DFT results

the interface of PdGe(001) on Ge(111) was studied in r²SCAN (remark: an idealized interface; this method failed its lab check), where its electron SBH equals 0.23 eV and its Schottky barrier height to p-type material, φ_Bp equals 0.12 eV.
the Ga₀.₈Si₀.₂O₁.₆–GaN interface was studied in r²SCAN with hybrid band edges (remark: a learned potential made the glass; this method failed a lab check: barrier for electrons), where its conduction band offset (Ga₀.₈Si₀.₂O₁.₆ relative to GaN) equals 1.069 eV.